| crystal | case | theory | remark | result |
|---|---|---|---|---|
| Si(111), with one H on each top Si atom | reaction Si-H* + SiCl4 → Si-SiCl3* + HCl (ligand exchange on a hydrogen-ended surface), 1.15 nm² cell | r2SCAN+rVV10 | its k-points omit Γ, so the gap may be too wide | theoretical initial band gap Eg of the thin slab with its surface states 1.43 eV; theoretical band gap of the thin slab at the transition state (surface states included) 1.37 eV; theoretical electronic gap of the thin slab model with its surface states following the reaction and release of any volatile product 1.43 eV |
| amorphous Si3N4 terminated with 4.3 F atoms and 4.3 NH groups per nm² | etch step (*N)2SiF2 + HF(g) + H2O(g) → (*N)SiF3 + *NH + H2O(g) (HF breaking the Si-N back bond, with H2O as the proton's relay; once the site has reacted with 1 HF), at the Si that starts bonded to F at 1.58, F at 1.58, N at 1.72 and N at 1.74 Å, whose 1.72 Å bond breaks, 1.16 nm² cell | HSE06-D3(BJ)//r2SCAN+rVV10 | one patch of a glass that a learned potential made; one site of one small amorphous model; the surface is metastable, as it has a lower form | theoretical energy gap Eg of the thin slab with its surface states prior to the reaction 5.04 eV; E_HOMO (slab, before reaction, vs. vacuum) -6.97 eV; lowest unoccupied level of the slab relative to the vacuum level before reaction -1.93 eV |
| α-cristobalite SiO2(101) with 4.9 single silanols per nm² | etch step (*O)2SiF2 + PF3(g) → (*O)SiF3 + *OPF2 (PF3 breaking the Si-O back bond; once the site has reacted with 1 HF), 1.63 nm² cell | HSE06-D3(BJ)//r2SCAN+rVV10 | - | theoretical energy gap Eg of the thin slab with its surface states prior to the reaction 7.72 eV; E_HOMO (slab, before reaction, vs. vacuum) -9.16 eV; lowest unoccupied level of the slab relative to the vacuum level before reaction -1.44 eV; theoretical thin-slab band gap including surface states at the transition state 6.48 eV; theoretical thin-slab band gap including surface states with the products adsorbed 6.64 eV |
| H-covered Si0.5Ge0.5(100) surface (2×1, 1 H on each dimer atom) | etch step (*Si)2SiH2 + H(g) → (*Si)SiH3 + *Si• (H• breaking the Si-Si back bond; once the site has reacted with 1 H2), at a site with one Si that starts bonded to H at 1.49, H at 1.49, Si at 2.35 and Si at 2.35 Å, whose 2.35 Å bond breaks, 1.22 nm² cell | HSE06-D3(BJ)//r2SCAN+rVV10 | its k-points omit Γ, so the gap may be too wide; one random arrangement of the alloy | theoretical energy gap Eg of the thin slab with its surface states prior to the reaction 2.15 eV; E_HOMO (slab, before reaction, vs. vacuum) -5.28 eV; lowest unoccupied level of the slab relative to the vacuum level before reaction -3.13 eV; theoretical thin-slab band gap including surface states with the products adsorbed 1.17 eV |